Crystal & Symmetry & Case & Functional & Remark & Result \\
\hline
Sn$_3$Ni$_3$Au & Cm & (010) facet, film 4.0 angstroms in thickness & r²SCAN & - & DOS within ~0.2 eV of E$_F$ 0.915 states/eV per atom \\
Zn$_3$Zr$_2$ & P4/mbm & (100) facet, film 9.7 angstroms in thickness & HSE06 & - & DOS within ~0.2 eV of E$_F$ 0.473 states/eV per atom \\
YGaGe & P3m1 & (11-20) surface, 4.1 Å film & r²SCAN & - & DOS within ~0.2 eV of E$_F$ 0.510 states/eV per atom \\
Nb5TiC6 & C2/m & (010) surface, 4.7 Å film & PBEsol & - & DOS within ~0.2 eV of E$_F$ 0.678 states/eV per atom \\
IrPtGe2 & P21/m & (010) surface, 5.5 Å film & HISS & doubtful & DOS within ~0.2 eV of E$_F$ 0.359 states/eV per atom \\
Pd$_3$Co$_5$ & P3m1 & (11-20) facet, film 3.9 angstroms in thickness & r²SCAN & - & DOS within ~0.2 eV of E$_F$ 0.789 states/eV per atom; spin polarisation in the vicinity of the Fermi level -60.59 %; largest on-site spin moment 2.215 μ_B \\
AgPd$_5$ & Cmmm & (010) facet, film 11.7 angstroms in thickness & r²SCAN+D3(BJ)-ATM+SOC & - & DOS within ~0.2 eV of E$_F$ 1.358 states/eV per atom \\
GaPt$_3$Sc$_4$ & R-3m & - & WC & - & DOS within ~0.2 eV of E$_F$ 0.622 states/eV per atom \\
CuSrBaGe & R3m & - & optB88-vdW & - & DOS within ~0.2 eV of E$_F$ 0.784 states/eV per atom; mean carrier speed at the Fermi energy 2.743 10⁵ m/s \\
Cu$_2$CaO$_3$ & Pmmn & (100) facet, film 6.1 angstroms in thickness & r²SCAN & - & DOS within ~0.2 eV of E$_F$ 0.713 states/eV per atom \\
GaAl5 & P-6m2 & (11-20) surface, 8.5 Å film & HSE06 & doubtful & DOS within ~0.2 eV of E$_F$ 0.294 states/eV per atom \\
AgAuCuSn & - & (010) film, about 9 Å thick (on the ordered crystal's own axes), with In for the outermost Ag & r²SCAN & - & DOS within ~0.2 eV of E$_F$ 0.342 states/eV per atom \\
vanadium sesquioxide (V$_2$O$_3$) & R-3 & (11-20) facet, film 9.5 angstroms in thickness & r²SCAN & - & DOS within ~0.2 eV of E$_F$ 0.259 states/eV per atom; spin polarisation in the vicinity of the Fermi level 100 %; largest on-site spin moment 1.824 μ_B \\
AlAuLa & Imm2 & (100) facet, film 4.6 angstroms in thickness & PBEsol & - & DOS within ~0.2 eV of E$_F$ 0.885 states/eV per atom \\
ZrLiSe$_2$ & - & (11-20) slab, approximately 11 Å thick & MGGAC & - & DOS within ~0.2 eV of E$_F$ 0.323 states/eV per atom \\
Cu$_4$MgP$_2$ & P4$_2$/mnm & (001) facet, film 9.3 angstroms in thickness & HSE06 & - & DOS within ~0.2 eV of E$_F$ 0.134 states/eV per atom \\
Zn$_2$Cu$_4$Y & I4/mmm & (101) facet, film 11.6 angstroms in thickness & PBEsol & - & DOS within ~0.2 eV of E$_F$ 0.508 states/eV per atom \\
SnGe$_3$ & Pmm2 & (010) facet, 13.7 Å slab, dangling bonds saturated with H & LDA & - & DOS within ~0.2 eV of E$_F$ 0.028 states/eV per atom \\
WNbSi$_2$C$_4$ & P3m1 & (11-20) facet, film 4.7 angstroms in thickness & PBEsol & - & DOS within ~0.2 eV of E$_F$ 0.263 states/eV per atom \\
Au3Zn & P-6m2 & (11-20) surface, 8.7 Å film & PBEsol & doubtful & DOS within ~0.2 eV of E$_F$ 0.223 states/eV per atom \\
CoPd2 & C2/m & (001) surface, 5.9 Å film & HSE03 & - & DOS within ~0.2 eV of E$_F$ 0.280 states/eV per atom; spin polarisation in the vicinity of the Fermi level -24.55 %; largest on-site spin moment 2.444 μ_B \\
Co5Si & P4/mmm & - & r²SCAN & - & DOS within ~0.2 eV of E$_F$ 0.625 states/eV per atom; spin polarisation in the vicinity of the Fermi level -48.37 %; largest on-site spin moment 2.024 μ_B \\
PdNiCu4 & P4/mmm & (110) surface, 9.4 Å film & PBEsol & doubtful & DOS within ~0.2 eV of E$_F$ 0.541 states/eV per atom \\
CuThAsO & P4/nmm & (100) facet, film 7.9 angstroms in thickness & SG4 & - & DOS within ~0.2 eV of E$_F$ 0.326 states/eV per atom \\